K3PS4 (space group Pnma) by r²SCAN and r²SCAN+rVV10 -> high-frequency dielectric constant 3.45, lattice contribution to the static dielectric constant 3.79, n 1.86, Δn 0.024, reflectance in the transparent region below the gap 0.090, electronic polarizability volume 22.6 Å³ per formula unit
CaMgGe (space group Pnma) by HSE06 -> high-frequency dielectric constant 15.6, n 3.95, Δn 0.241, reflectance in the transparent region below the gap 0.356, electronic polarizability volume 13.7 Å³ per formula unit
BaMoO4 (space group I41/amd) by r²SCAN -> high-frequency dielectric constant 2.99, lattice contribution to the static dielectric constant 4.15, n 1.73, Δn 0.114, reflectance in the transparent region below the gap 0.071, electronic polarizability volume 10.9 Å³ per formula unit
Ba2HgS5 (space group Pnma) by HSE06 -> high-frequency dielectric constant 4.76, n 2.18, Δn 0.123, reflectance in the transparent region below the gap 0.138, electronic polarizability volume 29.1 Å³ per formula unit
CaMoF6 (space group R-3) by r²SCAN+U and HSE06 -> high-frequency dielectric constant 2.10, lattice contribution to the static dielectric constant 3.34, n 1.45, Δn 0.016, reflectance in the transparent region below the gap 0.034, electronic polarizability volume 8.36 Å³ per formula unit
CaLaF5 (space group C2/c) by HSE06 -> high-frequency dielectric constant 2.36, n 1.54, Δn 0.035, reflectance in the transparent region below the gap 0.045, electronic polarizability volume 7.37 Å³ per formula unit
Ag2NiGeS4 (space group P1) by HSE06 -> high-frequency dielectric constant 6.68, n 2.58, Δn 0.151, reflectance in the transparent region below the gap 0.195, electronic polarizability volume 26.0 Å³ per formula unit
AgBS2 (space group R3c) by r²SCAN -> high-frequency dielectric constant 5.10, lattice contribution to the static dielectric constant 1.48, n 2.26, Δn 0.375, reflectance in the transparent region below the gap 0.149, electronic polarizability volume 11.7 Å³ per formula unit
SmBO3 (space group P-1) by r²SCAN -> high-frequency dielectric constant 3.44, lattice contribution to the static dielectric constant 8.21, n 1.85, Δn 0.127, reflectance in the transparent region below the gap 0.090, electronic polarizability volume 6.29 Å³ per formula unit
Ag(O2)2F (space group C2/m) by HSE06 -> high-frequency dielectric constant 2.89, n 1.70, Δn 0.219, reflectance in the transparent region below the gap 0.067, electronic polarizability volume 7.64 Å³ per formula unit
Y2CuO4 (space group I4/mmm) by r²SCAN and HSE06 -> high-frequency dielectric constant 4.51, lattice contribution to the static dielectric constant 13.6, n 2.12, Δn 0.276, reflectance in the transparent region below the gap 0.129, electronic polarizability volume 11.1 Å³ per formula unit
tetragonal CsAgCl2 by r²SCAN and r²SCAN+rVV10 -> high-frequency dielectric constant 3.05, lattice contribution to the static dielectric constant 4.03, n 1.75, Δn 0.025, reflectance in the transparent region below the gap 0.074, electronic polarizability volume 11.8 Å³ per formula unit
MgPdO3 (space group R3c) by HSE06 -> high-frequency dielectric constant 8.74, n 2.96, Δn 0.157, reflectance in the transparent region below the gap 0.244, electronic polarizability volume 8.90 Å³ per formula unit
BaGaAsO (space group P63mc) by HSE06 -> high-frequency dielectric constant 7.21, n 2.69, Δn 0.695, reflectance in the transparent region below the gap 0.209, electronic polarizability volume 14.8 Å³ per formula unit
RbFe(SeO4)2 (space group P321) by HSE06 -> high-frequency dielectric constant 2.91, n 1.71, Δn 0.052, reflectance in the transparent region below the gap 0.068, electronic polarizability volume 17.9 Å³ per formula unit
Co2TiO4 (space group Imma) by HSE06 -> high-frequency dielectric constant 4.89, n 2.21, Δn 0.145, reflectance in the transparent region below the gap 0.142, electronic polarizability volume 10.2 Å³ per formula unit
RhBr3 (space group C2/m) by HSE06 -> high-frequency dielectric constant 5.43, n 2.33, Δn 0.408, reflectance in the transparent region below the gap 0.160, electronic polarizability volume 14.7 Å³ per formula unit
CuFeF6 (space group R-3) by r²SCAN+U and HSE06 -> high-frequency dielectric constant 3.51, lattice contribution to the static dielectric constant 4.18, n 1.87, Δn 0.054, reflectance in the transparent region below the gap 0.092, electronic polarizability volume 10.4 Å³ per formula unit
HgRhF6 (space group R-3) by HSE06 -> high-frequency dielectric constant 3.04, n 1.74, Δn 0.055, reflectance in the transparent region below the gap 0.073, electronic polarizability volume 10.8 Å³ per formula unit
ZnInAlTe2Se2 (space group P1) by r²SCAN and r²SCAN+rVV10 -> high-frequency dielectric constant 7.31, lattice contribution to the static dielectric constant 2.90, n 2.70, Δn 0.070, reflectance in the transparent region below the gap 0.212, electronic polarizability volume 32.3 Å³ per formula unit
Sr3FeSbO7 (space group I4mm) by r²SCAN+U and HSE06 -> high-frequency dielectric constant 3.91, lattice contribution to the static dielectric constant 14.8, n 1.98, Δn 0.049, reflectance in the transparent region below the gap 0.108, electronic polarizability volume 19.3 Å³ per formula unit
CeCuS2 (space group P21/c) by r²SCAN and PBEsol+U -> high-frequency dielectric constant 9.85, lattice contribution to the static dielectric constant 11.2, n 3.14, Δn 0.169, reflectance in the transparent region below the gap 0.267, electronic polarizability volume 14.4 Å³ per formula unit
BiRuO4 (space group P21/c) by r²SCAN and PBEsol+U -> high-frequency dielectric constant 18.1, lattice contribution to the static dielectric constant 59.7, n 4.25, Δn 0.815, reflectance in the transparent region below the gap 0.383, electronic polarizability volume 15.4 Å³ per formula unit
Sr2GeTe4 (space group P21/m) by r²SCAN and r²SCAN+rVV10 (remark: has imaginary modes) -> high-frequency dielectric constant 7.58, n 2.75, Δn 0.195, reflectance in the transparent region below the gap 0.218, electronic polarizability volume 39.9 Å³ per formula unit, highest polar longitudinal optical phonon frequency 246 1/cm
BaTa2O6 (space group P-31m) by r²SCAN -> high-frequency dielectric constant 3.70, lattice contribution to the static dielectric constant 11.7, n 1.92, Δn 0.240, reflectance in the transparent region below the gap 0.100, electronic polarizability volume 15.9 Å³ per formula unit
Ca2Pt3O8 (space group R-3m) by r²SCAN -> high-frequency dielectric constant 5.20, lattice contribution to the static dielectric constant 3.60, n 2.28, Δn 0.521, reflectance in the transparent region below the gap 0.152, electronic polarizability volume 23.9 Å³ per formula unit
HgAsP (space group P3m1) by HSE06 -> high-frequency dielectric constant 13.7, n 3.70, Δn 0.675, reflectance in the transparent region below the gap 0.330, electronic polarizability volume 14.5 Å³ per formula unit
Rb3GaO3 (space group C2/m) by HSE06 -> high-frequency dielectric constant 2.80, n 1.67, Δn 0.055, reflectance in the transparent region below the gap 0.063, electronic polarizability volume 12.5 Å³ per formula unit
SrLa2PtO5 (space group P4/mbm) by r²SCAN (remark: has imaginary modes) -> high-frequency dielectric constant 5.16, n 2.27, Δn 0.073, reflectance in the transparent region below the gap 0.151, electronic polarizability volume 19.1 Å³ per formula unit, highest polar longitudinal optical phonon frequency 694 1/cm
Sr2Bi2Te5 (space group P-3m1) by HSE06 -> high-frequency dielectric constant 11.5, n 3.39, Δn 0.683, reflectance in the transparent region below the gap 0.296, electronic polarizability volume 60.0 Å³ per formula unit
Sc3AsO7 (space group C2221) by r²SCAN -> high-frequency dielectric constant 4.46, lattice contribution to the static dielectric constant 16.8, n 2.11, Δn 0.010, reflectance in the transparent region below the gap 0.128, electronic polarizability volume 15.0 Å³ per formula unit
luzonite-type InGa3N4 by r²SCAN -> high-frequency dielectric constant 6.15, lattice contribution to the static dielectric constant 4.82, n 2.48, Δn 0.000, reflectance in the transparent region below the gap 0.181, electronic polarizability volume 14.9 Å³ per formula unit